First-principles data

formula & space group & case & method & remark & result & experiment \\
\hline
ordered CaS0.5Se0.5 & P-6m2 & - & WC & - & theoretical band gap 2.54 eV & - \\
CoNbS4 & - & free-standing 2D crystal & LDA & - & theoretical band gap 0.00 eV & - \\
Lu5Co19B6 & P6/mmm & - & GGA-PBE & - & volume 11.7 Å³ per atom & - \\
Cr3MnO8Zn2 & C2/m & - & PBE+U & - & energy of formation -2.19 eV per atom & - \\
ordered Ga0.5Al0.5Sb & P3m1 & - & GGA-PBEsol & - & elastic constant C33 112.2 GPa; elastic constant C44 22.86 GPa & - \\
cotunnite hafnium oxide & - & under biaxial strain of +2% in the (010) plane, other dimensions fixed & GGA-PBE & - & lowest optical phonon at the zone centre (negative if imaginary) 73.08 cm⁻¹; mean electronic relative permittivity 5.681; long-wavelength refractive index (mean over directions) 2.384 & unstrained HfO2 (phase not stated): electronic permittivity = 4 (refractive index squared), refractive index = 2.08 (at 480 nm) \\
Al2Ga3InN6 & P3m1 & under biaxial strain of +2.4% in the (0001) plane, other dimensions fixed & GGA-PBEsol & - & theoretical band gap 0.86 eV & - \\
C15 TaV2 & Fd-3m & - & revTPSS & doubtful: it includes the strain energy of another functional's geometry & energy of formation -0.10 eV per atom & - \\
In4O4SSe & Pmmm & - & GGA-PBEsol & - & volume 17.4 Å³ per atom & - \\
1T-SnSe2 & P-3m1 & +1% uniaxial strain along [11-20] & PBE+D3 & - & energy relative to the unstrained cell 0.714 meV/atom; uniaxial stress, positive in tension 0.845 GPa & - \\
Ga3AlB2N6 & Amm2 & - & rev-vdW-DF2 & - & energy of formation -0.24 eV per atom & - \\
ZnFe2S4 & Fd-3m & - & GGA-PBE & - & theoretical band gap 0.00 eV & - \\